Simulation summary

| Crystal | Space group | System | Method | Remark | ω<sub>max</sub>(Γ) [cm^-1] |
|---|---|---|---|---|---|
| cubic FO<sub>4</sub>Rb<sub>3</sub>S | P-43m, cubic | - | vdW-DF3-opt2 | without LO-TO splitting | 1046 |
| tetragonal BiScZr | I4/mmm, tetragonal | - | PBEsol | without LO-TO splitting | 218 |
| trigonal CSi<sub>5</sub> | P3m1, trigonal | constrained to the Ge<sub>5</sub>C lattice | r2SCAN | without LO-TO splitting | 670 |
| monoclinic Br<sub>2</sub>I<sub>2</sub>MoO | C2/m, monoclinic | +1.5% (001) biaxial strain, out-of-plane dimension fixed | rVV10 | without LO-TO splitting | 404 |
| cubic I<sub>2</sub>Na<sub>6</sub>OS | Fm-3m, cubic | - | MACE-MPA-0 (machine-learned potential) | without LO-TO splitting | 323 |
| hexagonal BaGa<sub>2</sub>Pd<sub>3</sub> | P6/mmm, hexagonal | - | r2SCAN | without LO-TO splitting | 212 |
| hexagonal AsCa<sub>3</sub>GaO<sub>3</sub> | P6<sub>3</sub>/mmc, hexagonal | - | r2SCAN | without LO-TO splitting | 856 |
| CaPdSn | P4/nmm | on the lattice of CaNiSn | HSE06 | without LO-TO splitting | 217 |
| Cd3HgS4 | R3m | - | HSE06 | without LO-TO splitting | 295 |
| TiTaO4 | I41md | - | PBEsol | without LO-TO splitting | 719 |
| monoclinic AsIn<sub>3</sub>S<sub>3</sub> | Cm, monoclinic | uniaxial strain ∥ [001]: +4.5%, transverse dimensions constant | MACE-MPA-0+D3(BJ) (machine-learned potential) | without LO-TO splitting | 325 |
| Rb2Li2ThO4 | C2/m | - | SevenNet-l3i5 (machine-learned potential) | without LO-TO splitting | 545 |